Computed values

Within DD-r2SCANH, Cd₂Al₂Se₃Te₂ [P3̄m1, trigonal] is found to have a computed electronic band gap of 2.2 eV.
Nb₂Ta₂CN₃ [P3m1, trigonal] was studied in LDA, where its computed electronic band gap equals 0.0 eV.
Within GGA-PBEsol, W₄Nb intermetallic [P1̄, triclinic] is found to have a computed electronic band gap of 0.0 eV.
the scandium oxide Sc₂O [P6₃mc, hexagonal] was studied in HSEsol, where its computed electronic band gap equals 0.0 eV.
YRh2Al2 [Fmmm] was studied in HSE06, where its computed electronic band gap equals 0.0 eV.
Sr3Sc2O5Se [P4/mmm] (on the lattice of Sr3Sc2O5Te) was studied in GGA-PBEsol, where its computed electronic band gap equals 2.8 eV.
Within HSE06, Ba4Sb2O [I4mm] (on the lattice of Sr4Sb2O) is found to have a computed electronic band gap of 0.8 eV.
Within evGW0@r2SCAN, the indium aluminum gallium telluride In₂AlGaTe₄ [I4̄2m, tetragonal] is found to have a computed electronic band gap of 0.5 eV.
Within HSE06, Sr2TiNbO6 [I4/m] (on the lattice of Sr2AlNbO6) is found to have a computed electronic band gap of 0.0 eV.
Measurements on unstrained ZnS (β (cubic)) find a band gap of 3.6 eV (direct). 15R-ZnS [R3m] (+3.6% uniaxial strain along [11-20]) was studied in evGW0@r2SCAN, where its computed electronic band gap equals 3.6 eV.
Within HSE06+D3(BJ), Ti₃SSe₅ [P3m1, trigonal] is found to have a computed electronic band gap of 0.0 eV.
Within HSE06, the gold copper tin antimonide Au₂Cu₂SnSb [I4mm, tetragonal] ((001)-plane biaxial strain: +2%, cell clamped out of plane) is found to have a computed electronic band gap of 0.0 eV.